{"formula": "monoclinic Mo3PtSSe4Te3", "sg": "Pm, #6", "xc": "rev-vdW-DF2", "average distance d_avg from Mo to the 6 nearest atoms [Å]": 2.609, "average distance d_avg from Pt to the 6 nearest atoms [Å]": 2.617}